First-principles data

At the LAK level, a neutral nitrogen vacancy in tetragonal LaN2 (I4/mmm) (24-atom cell) shows an electronic density of states near the Fermi level (within about 0.4 eV) of 0.506 states/eV per atom.
According to HSE06, a neutral Rh vacancy (site 4 of 4) in Rh7In3 (P-1) (30-atom cell) has an electronic density of states near the Fermi level (within about 0.4 eV) of 0.626 states/eV per atom.
According to optPBE-vdW, a neutral silicon vacancy in monoclinic KEuSiS4 (P21/m) (28-atom cell) has an electronic density of states near the Fermi level (within about 0.4 eV) of 1.115 states/eV per atom, a spin polarization P close to the Fermi level of 84.99 %, a total spin moment ms of the cell of 24.63 μ_B and a maximum spin magnetic moment on a single atom of 6.353 μ_B.
According to HSE12s, a neutral platinum-on-titanium antisite (13-fold site) in hexagonal Ti6PtGe2 (P-62m) (27-atom cell) has an electronic density of states near the Fermi level (within about 0.4 eV) of 0.699 states/eV per atom.
According to HSE06, zirconium incorporated on the calcium sublattice (next to 4 Au and 3 Pt) in orthorhombic Ca2PtAu (Amm2) (1 in 12) has an electronic density of states near the Fermi level (within about 0.4 eV) of 0.358 states/eV per atom.
At the PBEsol level, tetragonal Cu8Ni4InSn3 (I4mm) shows an electronic density of states near the Fermi level (within about 0.4 eV) of 0.448 states/eV per atom, a highest Γ-point phonon frequency of the simulation cell of 237.6 cm^-1 and an excess enthalpy over a mechanical mixture of P4/nmm Cu2NiSn and P4/nmm Cu2NiIn of -0.241 meV atom⁻¹.
According to TM, a neutral strontium vacancy (next to 4 Pd, 6 Sr and 3 Zn) in orthorhombic Sr4PdZn3 (Pmm2) (32-atom cell) has an electronic density of states near the Fermi level (within about 0.4 eV) of 0.695 states/eV per atom.
At the r2SCAN+rVV10 level, a neutral C vacancy in Ca2NiC2 (P-3m1) (30-atom cell) shows an electronic density of states near the Fermi level (within about 0.4 eV) of 0.503 states/eV per atom.